{"formula": "NaAlSnPbO6", "sg": "R3", "xc": "PBEsol+D3", "remark": "doubtful: it includes the strain energy of another functional's geometry", "energy relative to the composition-weighted average of NaAlPb2O6 and NaAlSn2O6 in their R3 forms [meV/atom]": -6.488}